Simulation summary

According to r2SCAN meta-GGA, Cu5Sn2Te7 in C2 (structure optimized with r2SCAN, axes chosen so that a > c > b) (remark: without dispersion, so weakly bound layers or chains may lie too far apart) has a ⟨vF⟩ of 4.72 ×10⁵ m/s.
According to HSE06 hybrid DFT, YReB4 in Pbam (relaxed using the r2SCAN functional, c the shortest axis and b the longest) has a ⟨vF⟩ of 4.10 ×10⁵ m/s.
According to DFT (PBEsol), CsCl-type ZrOs (structure optimized with r2SCAN) has a ⟨vF⟩ of 9.04 ×10⁵ m/s.
According to LAK, YNi4B in P6/mmm (structure optimized with r2SCAN) has a ⟨vF⟩ of 4.30 ×10⁵ m/s.
According to HSE06 hybrid DFT, ZrHg3 in Pm-3m (structure optimized with r2SCAN) (remark: the lattice has imaginary phonons at 295 K in one or more functionals) has a ⟨vF⟩ of 5.93 ×10⁵ m/s.
According to DFT (PBEsol), ScBe5 in P6/mmm (structure optimized with r2SCAN) has a ⟨vF⟩ of 6.27 ×10⁵ m/s.
At the r²SCAN with spin–orbit coupling level, MoPt2Si3 in Pmc2_1 (r2SCAN-relaxed structure, a < c < b) shows a ⟨vF⟩ of 6.33 ×10⁵ m/s.
According to r2SCAN meta-GGA, Ti2Cd in I4/mmm (structure optimized with r2SCAN) has a ⟨vF⟩ of 4.26 ×10⁵ m/s.
According to r2SCAN meta-GGA, Ni3Sn in P6_3/mmc (structure optimized with r2SCAN) has a ⟨vF⟩ of 4.23 ×10⁵ m/s.
At the HSE06 hybrid DFT level, B33 ZrPd (r2SCAN-relaxed structure, a < c < b) (remark: the lattice has imaginary phonons at 295 K in one or more functionals) shows a ⟨vF⟩ of 5.22 ×10⁵ m/s.
According to HSE06 hybrid DFT, pyrite-type platinum dibismuthide (structure optimized with r2SCAN) (remark: without dispersion, so weakly bound layers or chains may lie too far apart) has a ⟨vF⟩ of 7.34 ×10⁵ m/s.
According to HSE06 hybrid DFT, CaAu2 in Imma (r2SCAN structure, axes a < b < c) has a ⟨vF⟩ of 10.4 ×10⁵ m/s.
At the r²SCAN with spin–orbit coupling level, Y2BiO2 in I4/mmm (structure optimized with r2SCAN) shows a ⟨vF⟩ of 10.5 ×10⁵ m/s.
According to HSE06 hybrid DFT, KHg2 in Imma (r2SCAN-relaxed structure, a < b < c) has a ⟨vF⟩ of 7.56 ×10⁵ m/s.
At the r2SCAN meta-GGA level, SrIn2 in P6_3/mmc (structure optimized with r2SCAN) shows a ⟨vF⟩ of 5.76 ×10⁵ m/s.
At the DFT (PBEsol) level, Hf5Si3 in P63/mcm (r2SCAN structure) shows a ⟨vF⟩ of 4.15 ×10⁵ m/s.
At the DFT (PBEsol) level, ScRh3B in Pm-3m (structure optimized with r2SCAN) shows a ⟨vF⟩ of 3.37 ×10⁵ m/s.
At the r2SCAN meta-GGA level, T′-La2PdO4 in I4/mmm (r2SCAN structure) (remark: it has a gap, or nearly one, in some functional, so may be no metal) shows a ⟨vF⟩ of 3.86 ×10⁵ m/s.
According to HSE06 hybrid DFT, SrAu2Sn2 in P4/nmm (r2SCAN structure) has a ⟨vF⟩ of 9.70 ×10⁵ m/s.
According to r2SCAN meta-GGA, WPt2 in Immm (r2SCAN-relaxed structure, a < b < c) has a ⟨vF⟩ of 6.70 ×10⁵ m/s.
At the r2SCAN meta-GGA level, hexagonal Pd2Ge (structure optimized with r2SCAN) shows a ⟨vF⟩ of 8.36 ×10⁵ m/s.
According to r2SCAN meta-GGA, SrPd5 in P6/mmm (structure optimized with r2SCAN) has a ⟨vF⟩ of 4.55 ×10⁵ m/s.
At the LAK level, alpha-hafnium (structure optimized with r2SCAN) shows a ⟨vF⟩ of 5.62 ×10⁵ m/s.
At the LAK level, CaCu4Al8 in I4/mmm (structure optimized with r2SCAN) shows a ⟨vF⟩ of 8.17 ×10⁵ m/s.